First-principles data

Compound, System, Method, Remark, Solute segregation energy from a bulk interstitial position in NiAl (negative for binding) [eV]
"Σ3 [11̄0](111) symmetric tilt grain boundary in NiAl of CsCl type, doped with F on an interstitial site", "interstitial site of lowest energy, 1 impurity atom per 0.57 nm²", r²SCAN, not checked against measurements, -1.43